DFT results

## ordered Ta₂.₅Nb₂.₅Si₃ (No. 82), (001) in-plane biaxial strain of +1.6%
DFT-PBE results
N(E) within ~0.4 eV of EF: 0.411 states/eV per atom
strain-induced change in total energy: 9.763 meV atom⁻¹
mean biaxial stress (tension positive): 6.092 GPa

## WMo2VS8 (P3m1), +3% biaxial strain in the (0001) plane
PBE+D3(BJ) results
N(E) within ~0.4 eV of EF: 0.155 states/eV per atom
degree of spin polarisation around EF: -28.56 %
highest spin magnetic moment among all atomic sites: 0.748 μB
strain-induced change in total energy: 24.70 meV atom⁻¹
mean biaxial stress (tension positive): 7.471 GPa